{"formula": "YAuSnS3", "sg": "Cmcm", "xc": "r2SCAN", "shortest Au–S distance [Å]": 2.33, "shortest Sn–S distance [Å]": 2.70, "shortest Y–S distance [Å]": 2.72}
{"formula": "C8H10Br2Cl4N6O2Pd", "sg": "P-1", "xc": "r²SCAN+rVV10", "shortest N–H distance [Å]": 1.02, "shortest C–H distance [Å]": 1.08, "shortest C–O distance [Å]": 1.21, "shortest C–N distance [Å]": 1.32, "first-neighbor distance r(C–C) [Å]": 1.36, "shortest C–Br distance [Å]": 1.88}
{"formula": "BaGeTe3", "sg": "C2/m", "xc": "r²SCAN+rVV10", "shortest Ge–Te distance [Å]": 2.55, "shortest Ba–Te distance [Å]": 3.55}
{"formula": "ZnNiCr4O8", "sg": "Cm", "xc": "r²SCAN+U", "shortest Zn–O distance [Å]": 1.96, "shortest Ni–O distance [Å]": 1.97, "shortest Cr–O distance [Å]": 1.98}
{"formula": "Sr2AgNpO6", "sg": "C2/m", "xc": "r2SCAN", "shortest Np–O distance [Å]": 1.97, "shortest Ag–O distance [Å]": 2.14, "shortest Sr–O distance [Å]": 2.47}
{"formula": "BaCa2LaAg4", "sg": "R-3m", "xc": "r2SCAN", "shortest La–Ag distance [Å]": 3.14, "shortest Ca–Ag distance [Å]": 3.22, "shortest Ba–Ag distance [Å]": 3.39}
{"formula": "Cu2AuGe4", "sg": "C2/m", "xc": "r2SCAN", "shortest Cu–Ge distance [Å]": 2.47, "shortest Cu–Au distance [Å]": 2.61}
{"formula": "Ba5Er2Al2ZrO13", "sg": "P63/mmc", "xc": "r2SCAN", "shortest Al–O distance [Å]": 1.72, "shortest Zr–O distance [Å]": 2.09, "shortest Er–O distance [Å]": 2.21, "shortest Ba–O distance [Å]": 2.74}